With HISS, we obtain for a vacant oxygen site near the boundary between (001)-oriented SnO and its amorphous Al2O3 overlayer (in SnO, 2.8 Å from interface 2, bonded to 4 Sn atoms) (remark: one site in one model; shallow levels aren't counted) a stable defect charge at EF − EV = 0, with EV that of SnO of 1 e and a stable defect charge state at EF = EC of SnO of 0.00 e.